Simulation summary

Task: estimate the HISS result for CoNiCu (P4mm).
Answer: calculated band gap 0.00 eV

Task: estimate the SOGGA result for Sc3Te4 (C2/m).
Answer: calculated band gap 0.00 eV

Q: What does hybrid DFT (HSE06) give for the (010) surface of Sc2MnNiO6 (P21/c) (5.3 Å film) (remark: not the ground state)?
A: The calculated band gap is 2.92 eV.

Task: estimate the hybrid DFT (HSE06) result for MnP-type rhodium monoarsenide.
Answer: calculated band gap 0.00 eV
In experiments on it, the band gap is 0 eV (B31, a metal, no gap).

Task: estimate the DFT (r2SCAN) result for the (001) face of vanadium tetraphosphide (VP4) (C2/c) (t_film = 10.8 Å).
Answer: calculated band gap 0.00 eV

Task: estimate the hybrid DFT (HSE06) result for a (11-20)-oriented YMnC2 surface (P63/mmc) (t_film = 6.7 Å).
Answer: calculated band gap 0.00 eV

Task: estimate the HISS result for a (010)-oriented Be2Zn3SSe4 surface (Cm) (t_film = 5.7 Å).
Answer: calculated band gap 3.37 eV

Q: What does PBEsol+D3 give for Sn2GeSe6 (C2/m)?
A: The calculated band gap is 0.27 eV.